Simulation summary

## AlCl3 + CH3C(O)OH → Al(CH3C(O)O)Cl2 + HCl (protonolysis, gas phase)
PBE0-D3(BJ)//ωB97X-D3(BJ) results
remark: the same calculation in ωB97M-V missed its lab check on activation energies
298 K activation enthalpy for the singlet channel measured from the separated-reactant asymptote: -34.3 kJ/mol

## protonolysis reaction BBr3(g) + H2O2(g) → BBr2OOH(g) + HBr(g)
r2SCAN-D4//ωB97X-D3(BJ) results
remark: the same calculation in ωB97M-V missed its lab check on activation energies
298 K activation enthalpy for the singlet channel measured from the separated-reactant asymptote: 18.8 kJ/mol

## protonolysis reaction SiHI2NH2(g) + NH3(g) → SiI2(NH2)2(g) + H2(g)
r2SCAN-D4//ωB97X-D3(BJ) results
remark: the same calculation in ωB97M-V missed its lab check on activation energies
298 K activation enthalpy for the singlet channel measured from the separated-reactant asymptote: 108.6 kJ/mol

## protonolysis reaction MoO2Cl2(g) + HBr(g) → MoO2BrCl(g) + HCl(g)
ωB97M-V//ωB97X-D3(BJ) results
remark: this method missed its lab check on activation energies
298 K activation enthalpy for the singlet channel measured from the separated-reactant asymptote: 53.4 kJ/mol